Relaxed structures from a DFT study of La substituting for Hf at the (110) twin boundary in monoclinic HfO2

They can include metastable forms and reference structures, such as a clean host or a free molecule. Learned potentials proposed many of the starting structures, and made any amorphous part.

A periodic cell (108 Hf and 216 O atoms), relaxed in r2SCAN:
324
Lattice="9.7484 7.2311 0 -6.1364 7.2311 0 0 0 32.7046" pbc="T T T"
O -1.883 4.473 0.067
O 3.412 4.473 0.067
O -2.306 8.09 0.086
O 2.989 8.09 0.086
O 8.284 8.09 0.086
O 2.57 11.704 0.067
Hf -3.946 6.681 0.155
Hf 1.349 6.681 0.155
Hf 6.644 6.681 0.155
O 1.143 1.134 0.43
O 0.302 8.366 0.43
O 5.597 8.366 0.43
O -0.145 6.243 1.792
O 5.15 6.243 1.792
O -2.804 6.305 1.815
O 2.491 6.305 1.815
O 7.786 6.305 1.815
O 4.309 13.474 1.792
Hf -0.458 0.777 1.899
Hf -1.3 8.008 1.899
Hf 3.995 8.008 1.899
O 2.291 3.223 1.956
O 1.449 10.454 1.956
O 6.744 10.454 1.956
Hf -1.412 4.576 2.121
Hf 3.883 4.576 2.121
Hf 3.041 11.807 2.121
O -0.325 2.852 2.158
O -1.167 10.083 2.158
O 4.128 10.083 2.158
O 1.147 1.033 3.309
O 0.305 8.264 3.309
O 5.6 8.264 3.309
Hf -4.01 6.513 3.529
Hf 1.285 6.513 3.529
Hf 6.58 6.513 3.529
Hf 1.253 3.044 3.691
O -2.311 7.809 3.732
O 2.984 7.809 3.732
O 8.279 7.809 3.732
Hf 0.412 10.275 3.691
Hf 5.706 10.275 3.691
O -2.591 4.761 3.917
O 0.039 4.777 3.879
O 2.704 4.761 3.917
O 5.334 4.777 3.879
O 1.862 11.992 3.917
O 4.493 12.008 3.879
O 2.519 2.629 5.341
O 1.678 9.86 5.341
O 6.973 9.86 5.341
O -0.129 2.581 5.375
O -0.971 9.812 5.375
O 4.324 9.812 5.375
O -3.922 6.876 5.53
O 1.373 6.876 5.531
O 6.668 6.876 5.531
Hf -1.334 4.347 5.591
Hf 3.961 4.347 5.591
Hf 3.119 11.578 5.591
Hf -2.229 8.137 5.755
Hf 3.066 8.137 5.755
Hf 8.361 8.137 5.755
O -1.281 6.357 6.021
O 4.014 6.357 6.021
O 3.173 13.589 6.021
O 0.385 4.595 6.837
O 5.679 4.595 6.837
O 4.838 11.826 6.837
Hf 1.313 2.807 7.11
Hf 0.472 10.038 7.11
Hf 5.767 10.038 7.11
Hf -4.878 6.601 7.305
Hf 0.417 6.601 7.305
Hf 5.712 6.601 7.305
O -2.26 4.042 7.382
O 3.034 4.042 7.382
O 2.193 11.273 7.382
O 0.044 1.136 7.505
O -3.445 8.322 7.548
O 1.849 8.322 7.548
O 7.144 8.322 7.548
O -0.797 8.367 7.505
O 4.497 8.367 7.505
O -0.96 6.119 8.999
O 4.335 6.119 8.999
O -3.607 6.164 8.956
O 1.688 6.165 8.956
O 6.983 6.164 8.956
O 3.493 13.35 8.999
O 1.344 3.214 9.122
O 0.503 10.445 9.122
O 5.798 10.445 9.122
Hf -2.174 7.885 9.199
Hf 3.12 7.885 9.199
Hf 8.415 7.885 9.199
Hf -2.229 4.448 9.393
Hf 3.065 4.448 9.393
Hf 2.224 11.679 9.393
O -1.301 2.66 9.667
O -2.142 9.892 9.667
O 3.153 9.892 9.667
O 0.366 0.898 10.481
O -0.476 8.129 10.481
O 4.819 8.129 10.481
Hf -4.823 6.349 10.748
Hf 0.472 6.349 10.748
Hf 5.767 6.349 10.748
Hf 0.418 2.909 10.912
Hf -0.423 10.14 10.912
Hf 4.872 10.14 10.912
O -3.13 7.609 10.974
O 2.165 7.609 10.974
O 7.46 7.609 10.974
O -0.787 4.674 11.129
O 4.508 4.674 11.129
O 3.667 11.905 11.129
O -3.436 4.626 11.163
O 1.859 4.626 11.163
O 1.018 11.857 11.163
O -0.955 2.477 12.624
O 1.676 2.493 12.586
O -1.796 9.708 12.624
O 0.834 9.724 12.586
O 3.499 9.708 12.624
O 6.129 9.724 12.586
Hf -2.168 4.212 12.812
Hf 3.127 4.211 12.812
O -4.743 6.68 12.771
O 0.552 6.68 12.771
O 5.847 6.68 12.771
Hf 2.286 11.443 12.812
Hf -3.043 7.974 12.976
Hf 2.252 7.974 12.976
Hf 7.547 7.974 12.976
O -2.065 6.221 13.197
O 3.231 6.221 13.197
O 2.389 13.453 13.197
O -0.586 4.405 14.339
O 4.709 4.405 14.339
O 3.867 11.636 14.339
Hf 0.496 2.679 14.381
Hf -0.346 9.91 14.381
Hf 4.949 9.91 14.381
O -3.203 4.028 14.548
O 2.092 4.028 14.548
O 1.25 11.259 14.548
Hf -0.458 6.478 14.604
Hf 4.837 6.478 14.604
Hf 3.996 13.709 14.604
O -0.772 1.012 14.714
O -4.249 8.18 14.691
O -1.614 8.243 14.714
O 1.046 8.181 14.691
O 3.681 8.243 14.714
O 6.341 8.18 14.691
O -2.058 6.119 16.075
O 3.237 6.119 16.075
O 2.396 13.35 16.075
O 0.958 2.787 16.436
O -4.745 6.39 16.418
O 0.55 6.39 16.417
O 5.846 6.39 16.418
Hf -3.106 7.803 16.35
Hf 2.189 7.802 16.351
Hf 7.484 7.802 16.351
O 0.116 10.018 16.436
O 5.411 10.018 16.436
Hf -2.694 4.19 16.51
Hf 2.602 4.19 16.51
Hf 1.76 11.421 16.51
O -1.649 2.506 16.785
O -2.49 9.737 16.785
O 2.805 9.737 16.785
O -1.199 4.626 18.146
O 4.096 4.626 18.146
O 3.255 11.857 18.146
O -3.834 4.565 18.172
O 1.46 4.564 18.172
O 0.619 11.796 18.172
Hf -0.044 2.861 18.251
O -3.639 7.652 18.309
O 1.656 7.652 18.309
O 6.951 7.652 18.309
Hf -0.885 10.092 18.252
Hf 4.41 10.092 18.252
O -0.182 0.785 18.502
Hf -5.226 6.294 18.472
Hf 0.069 6.294 18.472
Hf 5.364 6.294 18.472
O -1.024 8.016 18.502
O 4.271 8.016 18.501
O -1.645 2.606 19.664
O -2.487 9.837 19.664
O 2.808 9.837 19.664
Hf -2.627 4.356 19.882
Hf 2.668 4.356 19.882
Hf 1.827 11.587 19.882
Hf -2.597 7.826 20.042
Hf 2.698 7.826 20.042
Hf 7.993 7.826 20.042
O 0.971 3.057 20.084
O 0.13 10.288 20.084
O 5.425 10.288 20.084
O -1.382 6.095 20.231
O 3.912 6.095 20.23
O 3.071 13.326 20.231
O -4.047 6.11 20.269
O 1.248 6.11 20.268
O 6.542 6.11 20.269
O -0.371 1.057 21.727
O -3.861 8.24 21.694
O 1.434 8.24 21.694
O 6.728 8.24 21.694
O -1.213 8.288 21.727
O 4.082 8.288 21.727
O -2.718 3.996 21.884
O 2.577 3.996 21.884
Hf -5.303 6.523 21.944
Hf -0.008 6.523 21.944
Hf 5.287 6.523 21.944
O 1.736 11.227 21.884
Hf 0.887 2.732 22.108
Hf 0.045 9.963 22.108
Hf 5.34 9.963 22.108
O -0.063 4.512 22.37
O 5.232 4.512 22.37
O 4.39 11.743 22.37
O -1.725 6.275 23.191
O 3.57 6.275 23.191
O 2.729 13.507 23.191
Hf -2.655 8.063 23.462
Hf 2.64 8.063 23.462
Hf 7.935 8.063 23.462
Hf -1.758 4.269 23.657
Hf 3.537 4.269 23.657
O -4.374 6.826 23.733
O 0.921 6.826 23.733
O 6.216 6.826 23.733
Hf 2.695 11.5 23.657
O -0.544 2.503 23.857
O 2.104 2.548 23.9
O -1.385 9.734 23.857
O 3.91 9.734 23.857
O 1.263 9.779 23.9
O 6.558 9.779 23.9
O -3.028 4.706 25.308
O 2.267 4.706 25.308
O 1.426 11.937 25.308
O -0.379 4.751 25.351
O 4.915 4.751 25.351
O 4.074 11.982 25.351
O -2.686 7.659 25.475
O 2.609 7.659 25.475
O 7.904 7.659 25.475
Hf 0.835 2.985 25.551
Hf -0.007 10.216 25.551
Hf 5.288 10.216 25.551
Hf -4.405 6.422 25.746
Hf 0.89 6.422 25.746
Hf 6.184 6.422 25.746
O 0.801 0.978 26.017
O -0.04 8.209 26.017
O 5.254 8.209 26.017
O -0.861 2.742 26.837
O -1.703 9.973 26.837
O 3.592 9.973 26.837
Hf -1.81 4.521 27.1
Hf 3.485 4.521 27.1
Hf 2.643 11.753 27.1
O 1.794 3.258 27.325
Hf -1.757 7.961 27.264
Hf 3.538 7.961 27.264
Hf 8.832 7.961 27.264
O 0.952 10.489 27.325
O 6.247 10.489 27.325
O -3.198 6.245 27.515
O -0.552 6.197 27.481
O 2.096 6.245 27.514
O 4.743 6.197 27.481
O 7.391 6.245 27.514
O 3.901 13.428 27.481
O -3.013 8.376 28.939
O 2.282 8.376 28.939
O 7.577 8.376 28.939
O 0.459 1.161 28.977
O -0.383 8.392 28.977
O 4.912 8.392 28.977
O -1.893 4.195 29.125
O 3.402 4.195 29.125
O 2.56 11.426 29.125
Hf -4.464 6.659 29.166
Hf 0.831 6.659 29.166
Hf 6.126 6.659 29.166
Hf 1.704 2.897 29.327
Hf 0.863 10.128 29.327
Hf 6.158 10.128 29.327
O 0.723 4.649 29.546
O 6.018 4.648 29.546
O 5.177 11.88 29.546
O -0.744 6.468 30.701
O 4.55 6.468 30.701
Hf -1.833 8.191 30.735
Hf 3.462 8.191 30.735
Hf 8.757 8.191 30.735
O 3.709 13.699 30.701
O -3.423 6.836 30.9
O 1.872 6.836 30.9
O 7.167 6.836 30.9
O 2.911 2.689 31.04
Hf -0.88 4.393 30.956
Hf 4.415 4.393 30.956
O 2.07 9.921 31.04
O 7.365 9.921 31.04
Hf 3.574 11.624 30.956
O 0.276 2.628 31.064
O -0.566 9.859 31.064
O 4.729 9.859 31.064
O 0.724 4.75 32.426
O 6.019 4.75 32.426
O 5.177 11.981 32.426
Hf 1.77 3.066 32.7
Hf 0.929 10.297 32.7
Hf 6.224 10.297 32.7
